First-principles data

According to r2SCAN, a neutral titanium vacancy (V_{Ti}) (site 1 of 2) in Ti3Sc [Pmmn] (calculated in a cell of 32 atoms) has a mean outward shift of the defect site's first shell of neighbours of 0.017 Å and a largest shift of a host atom of 0.108 Å.